[SevenNet-l3i5 (machine-learned potential)] NbRh2Hg in I4/mmm, +2% biaxial strain in the (001) plane, other dimensions held (remark: doubtful: it relaxed to a cell whose proportions differ from the given one's by over 8%; without LO-TO splitting): top zone-centre optical mode = 146 1/cm
[PBEsol] ordered Sr0.5Ca0.5Au in No. 225 (remark: without LO-TO splitting): top zone-centre optical mode = 171 1/cm
[SevenNet-l3i5 (machine-learned potential)] YSc2GaN in No. 123 (remark: without LO-TO splitting): top zone-centre optical mode = 415 1/cm
[HSE06] La2CdO2 in No. 139 (remark: without LO-TO splitting): top zone-centre optical mode = 391 1/cm